calcium thiosilicate in #62
functional: r2SCAN meta-GGA
rms displacement of Si along one axis at 0 K: 4.9 pm
rms displacement of Si along one axis at 300 K: 9.7 pm
rms displacement of S along one axis at 0 K: 5.6 pm
rms displacement of S along one axis at 300 K: 11.1 pm
rms displacement of Ca along one axis at 0 K: 5.6 pm
rms displacement of Ca along one axis at 300 K: 11.9 pm

bismuth selenide in #12
functional: r2SCAN + spin-orbit coupling
remark: The undoped crystal's own electrons and holes change the coefficient by 10 μV/K or more up to 10¹⁹ per cm³ at 600 K and up to 10²⁰ at 900 K, and the second set's often at heavier doping and lower temperature too. Those values, of which some even have their sign reversed, hang on the gap, and on giving electrons and holes the same relaxation time. r2SCAN usually makes a gap too narrow. HSE06 gives these bands a gap of 0.57 eV
undoped Seebeck coefficient along the third-best conducting direction at 300 K: 44 uV/K
undoped Seebeck coefficient along the third-best conducting direction at 600 K: 117 uV/K
undoped Seebeck coefficient along the third-best conducting direction at 900 K: 96 uV/K

Li2SeO4 in R-3
functional: r2SCAN meta-GGA
conduction-band Fröhlich electron–phonon coupling constant: 2.51
polaron binding energy for electrons: 186 meV
polaron-renormalized electron effective mass: 1.2 m_0
hole Fröhlich coupling constant: 7.15
average energy of the polar longitudinal-optic modes: 72 meV

TiWN2 in P4/mmm
functional: r2SCAN meta-GGA
remark: has imaginary modes; without LO-TO splitting
highest-frequency Γ mode without LO–TO splitting: 511 cm-1

ScTaS4 in #10, conduction electrons
functional: r2SCAN + spin-orbit coupling
remark: The undoped crystal's own electrons and holes change the coefficient by 10 μV/K or more up to 10¹⁹ per cm³ at 600 K and up to 10²⁰ at 900 K, and the second set's often at heavier doping and lower temperature too. Those values hang on the gap, and on giving electrons and holes the same relaxation time. r2SCAN usually makes a gap too narrow. HSE06 gives these bands a gap of 0.70 eV
thermoelectric power (TEP) at 600 K with doping of 1e+18 per cubic centimetre: -108 uV/K
thermoelectric power (TEP) at 600 K with doping of 1e+19 per cubic centimetre: -278 uV/K
thermoelectric power (TEP) at 600 K with doping of 1e+20 per cubic centimetre: -246 uV/K
thermoelectric power (TEP) at 600 K with doping of 1e+21 per cubic centimetre: -73 uV/K

NaAlP2S6 in Fdd2
functional: r2SCAN meta-GGA
vibrational free energy at 50 K: 51 meV per atom
vibrational free energy at 100 K: 48 meV per atom
vibrational free energy at 200 K: 35 meV per atom
vibrational free energy at 298 K: 13 meV per atom
vibrational free energy at 600 K: -94 meV per atom
vibrational free energy at 1000 K: -294 meV per atom

tantalum monoxide in #221
functional: r2SCAN meta-GGA
total e–ph coupling constant: 0.50
percentage of the electron-phonon coupling constant λ from the three lowest branches: 27 %
critical temperature for superconductivity: 1.5 K
anisotropic superconducting transition temperature: 1.7 K
superconducting transition temperature from the McMillan formula: 1.7 K
T_c^AD: 1.7 K

CuAsS2 in #62
functional: r2SCAN+rVV10
ω_max: 387 cm-1
maximum ω_LO(Γ): 387 cm-1
average phonon frequency: 195 cm-1
Debye temp. (from avg. phonon frequency): 373 K
largest phonon band gap: 15 cm-1
zero-point energy (ZPE): 36.2 meV per atom